Computed values

Compound; System; Method; Remark; Adsorption energy (in its physisorption well on the upper side on the way in, negative if bound) [eV]
single CH4 molecule on a suspended h-BN monolayer with a two-ring decavacancy whose 8 edge atoms are each saturated by a single H; the relaxed defect's two sides differ, and one is called the upper; rev-vdW-DF2 on r2SCAN+rVV10 geometries; r2SCAN+rVV10 missed its lab check on the few such cases measured; -0.150